DFT results

formula & symmetry & theory & refractive index & birefringence \\
\hline
BaWO$_{2}$F$_{4}$ & Cm, monoclinic & r²SCAN, of the electrons alone, at long wavelengths & 1.650 & 0.105 \\
Na$_{2}$LiNb$_{3}$O$_{9}$ & P3c1, trigonal & r²SCAN, of the electrons alone, at long wavelengths & 2.181 & 0.080 \\